[PBEsol + Kubo-Greenwood] TiSi₂ (Fddd), Ir randomly substituted for Ti, 2.9 defects per 100 lattice sites, i.e. 9% of the Ti sublattice, static lattice, directionally averaged: residual resistivity ρ0 = 111 micro-ohm cm, concentration-normalised residual resistivity of the defects = 39 μΩ cm per % of sites
[r2SCAN + Kubo-Greenwood on PBEsol geometries] NiSi (Pnma), Zr randomly substituted for Si, 6.2 defects per 100 lattice sites, i.e. 12% of the Si sublattice, static lattice, directionally averaged (remark: many defects may have changed form on relaxing; a cell changed shape, which a film might not allow): residual resistivity ρ0 = 171 micro-ohm cm, concentration-normalised residual resistivity of the defects = 27 μΩ cm per % of sites
[LDA + Kubo-Greenwood on PBEsol geometries] NiAl (Pm-3m), randomly placed Mo atoms on Ni sites, 11.8 per 100 lattice sites, or 24% of the Ni sites, atoms at rest, averaged over directions: residual resistivity ρ0 = 120 micro-ohm cm, concentration-normalised residual resistivity of the defects = 10 μΩ cm per % of sites
[PBEsol + Kubo-Greenwood] TiN (Fm-3m), randomly placed Mo atoms on Ti sites, 12.0 per 100 lattice sites, or 24% of the Ti sites, atoms at rest, averaged over directions: residual resistivity ρ0 = 104 micro-ohm cm, concentration-normalised residual resistivity of the defects = 8.7 μΩ cm per % of sites